GGA-PBEsol run on monoclinic AlCu2ScO4 (C2/m), +1.5% (001) biaxial strain, out-of-plane dimension fixed finished: calculated band gap = 1.89 eV